Calculated properties

[SevenNet-0 (machine-learned potential)] HfZr2VN4 [Pmmm]: shear modulus (Hill average) = 68.63 GPa, Young's modulus (Hill average) = 188.9 GPa, Poisson's ratio (Hill average) = 0.376, longitudinal speed of sound in a polycrystal = 6.383 km/s, transverse speed of sound in a polycrystal = 2.841 km/s, elastic Debye temperature = 423.8 K
[PET-OMAD-S (machine-learned potential)] ScLiZnAl [F-43m]: shear modulus (Hill average) = 42.90 GPa, Young's modulus (Hill average) = 106.4 GPa, elastic constant C11 = 103.6 GPa, elastic constant C12 = 50.47 GPa, elastic constant C44 = 59.14 GPa, Poisson's ratio (Hill average) = 0.240
[SevenNet-l3i5 (machine-learned potential)] Ga7P6Sb [R3m]: shear modulus (Hill average) = 34.46 GPa, Young's modulus (Hill average) = 88.34 GPa, elastic constant C11 = 119.9 GPa, elastic constant C12 = 45.75 GPa, elastic constant C13 = 38.01 GPa, elastic constant C33 = 123.6 GPa
[PET-OMAD-S (machine-learned potential)] Ti3Ge [Pm-3m]: shear modulus (Hill average) = 30.12 GPa, Young's modulus (Hill average) = 83.20 GPa, elastic constant C11 = 130.8 GPa, elastic constant C12 = 109.9 GPa, elastic constant C13 = 110.0 GPa, elastic constant C33 = 130.6 GPa
[DFT (PBEsol)] Sr2AuP [R3m]: shear modulus (Hill average) = 16.78 GPa, Young's modulus (Hill average) = 43.31 GPa, energy relative to the Fm-3m structure = 84.01 meV/atom, Poisson's ratio (Hill average) = 0.290, longitudinal speed of sound in a polycrystal = 3.213 km/s
[PET-OMAD-S (machine-learned potential)] Ca2CN2I2 [C2/m]: shear modulus (Hill average) = 11.43 GPa, Young's modulus (Hill average) = 28.60 GPa, Poisson's ratio (Hill average) = 0.251, longitudinal speed of sound in a polycrystal = 3.096 km/s, transverse speed of sound in a polycrystal = 1.786 km/s, elastic Debye temperature = 202.6 K
[DFT (PBEsol)] Ga6NP2As3 [P3m1]: shear modulus (Hill average) = 40.62 GPa, Young's modulus (Hill average) = 104.4 GPa, elastic constant C11 = 133.5 GPa, elastic constant C12 = 62.76 GPa, elastic constant C13 = 41.87 GPa, elastic constant C33 = 168.4 GPa
[r2SCAN meta-GGA] TiVRu2 [P4/mmm]: shear modulus (Hill average) = 109.4 GPa, Young's modulus (Hill average) = 286.6 GPa, highest zone-centre vibration of the computed cell = 313.9 cm⁻¹, energy of mixing from VRu and TiRu in the Pm-3m structure = 10.11 meV/atom, Poisson's ratio (Hill average) = 0.309, longitudinal speed of sound in a polycrystal = 6.642 km/s
[DFT (PBEsol)] Na2AgTiF7 [Cm]: shear modulus (Hill average) = 11.53 GPa, Young's modulus (Hill average) = 31.26 GPa, highest zone-centre vibration of the computed cell = 538.7 cm⁻¹, Poisson's ratio (Hill average) = 0.355, longitudinal speed of sound in a polycrystal = 3.663 km/s, transverse speed of sound in a polycrystal = 1.735 km/s
[DFT (PBEsol)] Ni3Zn3Si [R-3m]: shear modulus (Hill average) = 50.00 GPa, Young's modulus (Hill average) = 135.6 GPa, elastic constant C11 = 276.2 GPa, elastic constant C12 = 124.8 GPa, elastic constant C13 = 86.22 GPa, elastic constant C33 = 271.2 GPa
[PET-MAD-S 1.6 (machine-learned potential)] Mg5PdGa [P4/mmm]: shear modulus (Hill average) = 26.99 GPa, Young's modulus (Hill average) = 68.48 GPa, elastic constant C11 = 89.88 GPa, elastic constant C12 = 21.53 GPa, elastic constant C13 = 39.23 GPa, elastic constant C33 = 65.32 GPa
[DFT (PBEsol)] InGa4N5 [I-4m2]: shear modulus (Hill average) = 90.23 GPa, Young's modulus (Hill average) = 231.1 GPa, elastic constant C11 = 325.9 GPa, elastic constant C12 = 59.12 GPa, elastic constant C13 = 140.2 GPa
[DFT (PBEsol)] RuCd2 [P4/mmm]: shear modulus (Hill average) = 42.81 GPa, Young's modulus (Hill average) = 113.0 GPa, elastic constant C11 = 191.6 GPa, elastic constant C12 = 14.66 GPa, elastic constant C13 = 88.51 GPa, elastic constant C33 = 198.6 GPa
[DFT (PBEsol)] AgSeO4 [P-1]: shear modulus (Hill average) = 11.05 GPa, Young's modulus (Hill average) = 28.43 GPa, Poisson's ratio (Hill average) = 0.286, longitudinal speed of sound in a polycrystal = 2.886 km/s, transverse speed of sound in a polycrystal = 1.580 km/s, elastic Debye temperature = 209.6 K
[Stillinger-Weber (force field)] Zn4Hg2Se2TeS3 [C2]: shear modulus (Hill average) = 28.61 GPa, Young's modulus (Hill average) = 75.77 GPa, Poisson's ratio (Hill average) = 0.324, longitudinal speed of sound in a polycrystal = 4.274 km/s, transverse speed of sound in a polycrystal = 2.179 km/s, elastic Debye temperature = 252.1 K
[PET-OMat-S (machine-learned potential)] Mg3Ni2Cu [Cmmm]: shear modulus (Hill average) = 26.52 GPa, Young's modulus (Hill average) = 71.97 GPa, Poisson's ratio (Hill average) = 0.357, longitudinal speed of sound in a polycrystal = 4.958 km/s, transverse speed of sound in a polycrystal = 2.338 km/s, elastic Debye temperature = 321.4 K
[PET-OMat-S (machine-learned potential)] Au2In2SnSb [R3m]: shear modulus (Hill average) = 6.32 GPa, Young's modulus (Hill average) = 18.34 GPa, elastic constant C11 = 73.77 GPa, elastic constant C12 = 60.79 GPa, elastic constant C13 = 53.45 GPa, elastic constant C33 = 73.21 GPa
[PET-OMAD-S (machine-learned potential)] Pb3HgSeTe3 [Amm2]: shear modulus (Hill average) = 13.17 GPa, Young's modulus (Hill average) = 33.77 GPa, Poisson's ratio (Hill average) = 0.282, longitudinal speed of sound in a polycrystal = 2.278 km/s, transverse speed of sound in a polycrystal = 1.255 km/s, elastic Debye temperature = 131.3 K
[PET-MAD-S 1.6+D3(BJ) (machine-learned potential)] TaRuBi [F-43m]: shear modulus (Hill average) = 56.62 GPa, Young's modulus (Hill average) = 154.5 GPa, elastic constant C11 = 299.2 GPa, elastic constant C12 = 135.4 GPa, elastic constant C44 = 44.06 GPa, Poisson's ratio (Hill average) = 0.364
[DFT (PBEsol)] LaRhP [P63/mmc]: shear modulus (Hill average) = 37.49 GPa, Young's modulus (Hill average) = 102.3 GPa, elastic constant C11 = 205.7 GPa, elastic constant C12 = 142.8 GPa, elastic constant C13 = 80.08 GPa, elastic constant C33 = 153.9 GPa
[rigid-ion Morse (force field)] Ca3ZnO4 [Cmmm]: shear modulus (Hill average) = 62.95 GPa, Young's modulus (Hill average) = 161.9 GPa, Poisson's ratio (Hill average) = 0.286, longitudinal speed of sound in a polycrystal = 7.141 km/s, transverse speed of sound in a polycrystal = 3.909 km/s, elastic Debye temperature = 558.0 K
[DFT (PBEsol)] magnesium orthogermanate (Mg2GeO4) [Imma]: shear modulus (Hill average) = 91.08 GPa, Young's modulus (Hill average) = 227.7 GPa, Poisson's ratio (Hill average) = 0.250, longitudinal speed of sound in a polycrystal = 8.012 km/s, transverse speed of sound in a polycrystal = 4.625 km/s [experiment: Mg2GeO4 (olivine structure, Pnma): longitudinal speed of sound 7.31 km/s (polycrystal, bulk density 4.038 g/cm3), transverse speed of sound 4.22 km/s (polycrystal, bulk density 3.97 g/cm3); Mg2GeO4 (spinel, Fd-3m): shear modulus 110 GPa (single crystal, 298 K)]
[rigid-ion Morse (force field)] BaSrMg3O5 [Imm2]: shear modulus (Hill average) = 37.68 GPa, Young's modulus (Hill average) = 100.1 GPa, highest zone-centre vibration of the computed cell = 629.0 cm⁻¹, Poisson's ratio (Hill average) = 0.328, longitudinal speed of sound in a polycrystal = 5.690 km/s, transverse speed of sound in a polycrystal = 2.877 km/s
[DFT (PBEsol)] Al5N2P2As [Imm2]: shear modulus (Hill average) = 59.01 GPa, Young's modulus (Hill average) = 151.1 GPa, Poisson's ratio (Hill average) = 0.280, Vickers hardness (empirical estimate) = 8.910 GPa, longitudinal speed of sound in a polycrystal = 7.882 km/s
[PET-OMat-S (machine-learned potential)] In2TiO5 [Cmcm]: shear modulus (Hill average) = 49.73 GPa, Young's modulus (Hill average) = 134.1 GPa, Poisson's ratio (Hill average) = 0.348, longitudinal speed of sound in a polycrystal = 6.310 km/s, transverse speed of sound in a polycrystal = 3.043 km/s, elastic Debye temperature = 424.4 K
[PET-OMat-S (machine-learned potential)] MgAlInS4 [P222]: shear modulus (Hill average) = 20.82 GPa, Young's modulus (Hill average) = 53.03 GPa, highest zone-centre vibration of the computed cell = 442.4 cm⁻¹, Poisson's ratio (Hill average) = 0.274, longitudinal speed of sound in a polycrystal = 4.795 km/s, transverse speed of sound in a polycrystal = 2.676 km/s
[DFT (PBEsol)] Ba2Mg2As2O [I4/mmm]: shear modulus (Hill average) = 31.61 GPa, Young's modulus (Hill average) = 76.75 GPa, elastic constant C11 = 96.92 GPa, elastic constant C12 = 43.70 GPa, elastic constant C13 = 17.61 GPa
[PET-OMAD-S (machine-learned potential)] IrAsTe [P213]: shear modulus (Hill average) = 82.21 GPa, Young's modulus (Hill average) = 206.8 GPa, elastic constant C11 = 279.2 GPa, elastic constant C12 = 74.07 GPa, elastic constant C44 = 70.86 GPa, Poisson's ratio (Hill average) = 0.258
[PET-MAD-S 1.6 (machine-learned potential)] Ti2MoNbC4 [P4mm]: shear modulus (Hill average) = 158.2 GPa, Young's modulus (Hill average) = 394.3 GPa, elastic constant C11 = 458.5 GPa, elastic constant C12 = 219.9 GPa, elastic constant C13 = 99.58 GPa, elastic constant C33 = 572.3 GPa
[PET-OMAD-S+D3(BJ) (machine-learned potential)] In5As3Sb2 [I-4m2]: shear modulus (Hill average) = 21.75 GPa, Young's modulus (Hill average) = 57.40 GPa, elastic constant C11 = 86.33 GPa, elastic constant C12 = 27.94 GPa, elastic constant C13 = 45.09 GPa, elastic constant C33 = 68.76 GPa
[PET-OMat-S (machine-learned potential)] Sc3CuGaAl2Ge2 [Amm2]: shear modulus (Hill average) = 52.62 GPa, Young's modulus (Hill average) = 131.9 GPa, Poisson's ratio (Hill average) = 0.253, longitudinal speed of sound in a polycrystal = 5.672 km/s, transverse speed of sound in a polycrystal = 3.261 km/s, elastic Debye temperature = 415.9 K
[PET-OMAD-S (machine-learned potential)] Sr2CaMg6N6 [P-31m]: shear modulus (Hill average) = 74.85 GPa, Young's modulus (Hill average) = 178.5 GPa, highest zone-centre vibration of the computed cell = 509.4 cm⁻¹, energy of mixing from SrMg2N2 and CaMg2N2 in the P-3m1 structure = 7.438 meV/atom, Poisson's ratio (Hill average) = 0.192, longitudinal speed of sound in a polycrystal = 7.435 km/s